Simulation summary

Q: What does r2SCAN meta-GGA give for CV2 (P-3m1) (+2.4% uniaxial strain along [11-20], other dimensions held)?
A: The mean distance to the nearest neighbour is 2.014 Å, the shortest distance from V to its first shell of neighbours is 2.014 Å and the longest distance from V to its first shell of neighbours is 2.038 Å.